NiAl [Pm-3m], randomly placed P atoms on Al sites, 6.1 per 100 lattice sites, or 12% of the Al sites by LDA on PBEsol geometries -> density of states at the Fermi level 0.35 states/(eV atom)
a-Ti$_{45}$C$_{30}$N$_{25}$, prepared by the melt-quenching technique by LDA on PBEsol geometries (remark: some light atoms bonded to each other; a learned potential made the glass) -> density of states at the Fermi level 0.38 states/(eV atom)
tetragonal molybdenum disilicide [No. 139], Mo randomly substituted for Si, 5% Si-site defects, equivalent to 3.2 in every 100 lattice sites, spins initialized ferromagnetically by DFT-PBEsol (remark: relaxed without spin) -> density of states at the Fermi level 0.24 states/(eV atom)
orthorhombic titanium disilicide [No. 70], freestanding 0.62 nm (010) film, a < b < c setting, 9 layers of atoms, top and bottom cleaved 0.72 Å beyond the next Ti layer to expose Si, top covered with an ordered array of 4.9 O adatoms per nm² by RPBE on rescaled r2SCAN geometries -> density of states at the Fermi level (per atom of the conductor) 0.403 states/(eV atom)
cubic cobalt disilicide [No. 225], Cl randomly substituted for Co, 5.8 defects per 100 lattice sites, i.e. 17% of the Co sublattice by r2SCAN on PBEsol geometries (remark: many defects may have changed form on relaxing; not fully relaxed) -> density of states at the Fermi level 0.20 states/(eV atom)
Co [P63/mmc], free-standing 1.19 nm thick (0001) film, 6 atomic layers, with 9.6 O atoms/nm² adsorbed in an ordered layer on the top face by r2SCAN on rescaled PBEsol geometries -> density of states at the Fermi level (per atom of the conductor) 0.514 states/(eV atom)
hexagonal titanium [No. 194], freestanding 1.86 nm (0001) film, thickness of 8 atomic planes by PBEsol on rescaled r2SCAN geometries (remark: functionals differ widely on its moments) -> density of states at the Fermi level 1.39 states/(eV atom)
cubic osmium monosilicide [No. 221], free-standing wire, 1.52 nm across and running along [100],, modeled as a periodic Os$_{21}$Si$_{21}$ cell of 42 atoms by PBEsol + non-self-consistent spin-orbit coupling on rescaled r2SCAN geometries -> density of states at the Fermi level 0.457 states/(eV atom)
tetragonal intermetallic Ru$_{2}$Al$_{3}$ [No. 139], free-standing wire, 0.47 nm across and running along [100],, modeled as a periodic Al$_{2}$Ru$_{2}$ cell of 4 atoms by PBEsol on rescaled r2SCAN geometries (remark: functionals differ widely on its moments) -> density of states at the Fermi level 1.13 states/(eV atom)
tetragonal ditantalum silicide [No. 140], freestanding 1.76 nm (101) film, 27-atomic-layer slab, Ta-terminated on both sides, unrelaxed spacing of 0.34 Å to the subsurface Si layer by DFT-r2SCAN -> density of states at the Fermi level 0.624 states/(eV atom)
cubic molybdenum [No. 229], Zr randomly substituted for Mo, 6.0 defects per 100 lattice sites by DFT-PBEsol -> density of states at the Fermi level 0.54 states/(eV atom)
orthorhombic zirconium disilicide [No. 63], freestanding 1.91 nm (110) film, 32-layer slab, Si-terminated on both sides, outermost Si–Si interlayer spacing 0.37 Å before relaxation by PBEsol on rescaled r2SCAN geometries -> density of states at the Fermi level 0.255 states/(eV atom)
cubic rhodium silicide [No. 198], free-standing wire, 1.3 nm across and running along [111],, modeled as a periodic Rh$_{42}$Si$_{42}$ cell of 84 atoms by DFT-r2SCAN (remark: partly reconstructed from the ideal cut) -> density of states at the Fermi level 0.391 states/(eV atom)
orthorhombic titanium monosilicide [No. 62], N randomly substituted for Si, 6.2 defects per 100 lattice sites, i.e. 12% of the Si sublattice by r2SCAN on PBEsol geometries (remark: many defects may have changed form on relaxing) -> density of states at the Fermi level 0.43 states/(eV atom)
a-Mo$_{45}$Si$_{30}$N$_{25}$, prepared by the melt-quenching technique by LDA on PBEsol geometries (remark: a learned potential made the glass) -> density of states at the Fermi level 0.49 states/(eV atom)
tetragonal intermetallic Al$_{3}$Hf [No. 139], free-standing wire, 1.28 nm across and running along [110],, D0₂₂ phase, 42 atoms per 1D unit cell, Al$_{31}$Hf$_{11}$ by DFT-r2SCAN -> density of states at the Fermi level 0.634 states/(eV atom)
cubic triniobium aluminide [No. 223], freestanding 0.72 nm (100) film, 5-layer slab, Al/Nb-terminated on both sides by PBEsol on rescaled r2SCAN geometries (remark: functionals differ widely on its moments) -> density of states at the Fermi level 1.06 states/(eV atom)
hexagonal rhenium [No. 194], free-standing wire, 0.64 nm across and running along [2-1-10],, 6 atoms/cell by PBEsol on rescaled r2SCAN geometries -> density of states at the Fermi level 1.39 states/(eV atom)
cubic rhodium metal [No. 225], freestanding 3.08 nm (111) film, 14 atomic layers thick, top surface covered by an ordered oxygen overlayer at 8 atoms nm⁻² by PBEsol on rescaled r2SCAN geometries -> density of states at the Fermi level (per atom of the conductor) 1.29 states/(eV atom)
cubic platinum dialuminide [No. 225], free-standing wire, 0.82 nm across and running along [100],, modeled as a periodic Al$_{12}$Pt$_{6}$ cell of 18 atoms by PBEsol + non-self-consistent spin-orbit coupling on rescaled r2SCAN geometries -> density of states at the Fermi level 0.299 states/(eV atom)
a-Mo$_{48}$N$_{12}$O$_{40}$, prepared by the melt-quenching technique by LDA on PBEsol geometries (remark: a learned potential made the glass) -> density of states at the Fermi level 0.44 states/(eV atom)
tetragonal diplatinum silicide [No. 139], free-standing wire, 1.09 nm across and running along [100],, modeled as a periodic Pt$_{16}$Si$_{8}$ cell of 24 atoms by RPBE on rescaled r2SCAN geometries -> density of states at the Fermi level 0.596 states/(eV atom)
cubic trimolybdenum silicide [No. 223], free-standing wire, 0.59 nm across and running along [111],, modeled as a periodic Mo$_{12}$Si$_{4}$ cell of 16 atoms by DFT-r2SCAN (remark: magnetic here, unlike the bulk, perhaps spuriously; functionals differ widely on its moments) -> density of states at the Fermi level (broadened, with the Fermi level inside its gap) 0.0188 states/(eV atom)
cubic iridium [No. 225], Pt randomly substituted for Ir, 25.0 defects per 100 lattice sites by LDA on PBEsol geometries -> density of states at the Fermi level 1.1 states/(eV atom)
cubic nickel disilicide [No. 225], Cl randomly substituted for Si, 5.8 defects per 100 lattice sites, i.e. 9% of the Si sublattice by DFT-PBEsol (remark: many defects may have changed form on relaxing) -> density of states at the Fermi level 0.29 states/(eV atom)
trigonal ditantalum nitride [No. 164], freestanding 3.92 nm (0001) film, 24-atomic-layer slab, Ta-terminated on both sides, unrelaxed spacing of 1.26 Å to the subsurface N layer by PBEsol + non-self-consistent spin-orbit coupling on rescaled r2SCAN geometries -> density of states at the Fermi level 0.361 states/(eV atom)
trigonal intermetallic Pt$_{2}$Al$_{3}$ [No. 164], free-standing wire, 1.25 nm across and running along [0001],, modeled as a periodic Al$_{24}$Pt$_{16}$ cell of 40 atoms by DFT-r2SCAN -> density of states at the Fermi level 0.371 states/(eV atom)
hexagonal tungsten carbide [No. 187], free-standing wire, 1.59 nm across and running along [0001],, modeled as a periodic W$_{27}$C$_{27}$ cell of 54 atoms by RPBE on rescaled r2SCAN geometries (remark: functionals differ widely on its moments) -> density of states at the Fermi level 0.601 states/(eV atom)
cubic rhodium aluminide [No. 221], Ti randomly substituted for Al, 2.8 defects per 100 lattice sites, i.e. 6% of the Al sublattice by r2SCAN on PBEsol geometries -> density of states at the Fermi level 0.27 states/(eV atom)
orthorhombic hafnium disilicide [No. 63], free-standing wire, 1.54 nm across and running along [001],, modeled as a periodic Hf$_{14}$Si$_{28}$ cell of 42 atoms by PBEsol + non-self-consistent spin-orbit coupling on rescaled r2SCAN geometries (remark: partly reconstructed from the ideal cut) -> density of states at the Fermi level 0.318 states/(eV atom)
amorphous Ru72W18C10, melt-quenched by LDA on PBEsol geometries (remark: one sample is partly crystalline; a learned potential made the glass) -> density of states at the Fermi level 0.84 states/(eV atom)
tetragonal niobium arsenide [No. 109], freestanding 1.73 nm (100) film, thickness of 10 atomic planes by PBEsol on rescaled r2SCAN geometries (remark: functionals differ widely on its moments) -> density of states at the Fermi level 0.393 states/(eV atom)